r²SCAN+rVV10 predicts that the coincidence interface of tetragonal MoSi2(110) with Ru(0001) (matched at 7:19 surface cells, rotated by 4.2°, Ru strained by 1.6% and 1.3%) (remark: not checked against measurements; an idealized interface) has a cleavage work within the MoSi2 film or substrate, leaving its interfacial layer attached of 4.32 J m-2. RPBE predicts that the coincidence interface of tetragonal MoSi2(110) with Ti-terminated TiN(111) (matched at 4:9 surface cells, rotated by 0.1°, TiN strained by 0.9% and 0.6%) (remark: not checked against measurements; an idealized interface) has a cleavage work within the MoSi2 film or substrate, leaving its interfacial layer attached of 3.43 J m-2. RPBE predicts that the coincidence interface of tetragonal MoSi2(110) with Si-terminated 3C-SiC(111) (matched at 4:9 surface cells, rotated by 0.1°, SiC strained by -2% and -2.3%) (remark: not checked against measurements; an idealized interface) has a cleavage work within the MoSi2 film or substrate, leaving its interfacial layer attached of 3.56 J m-2.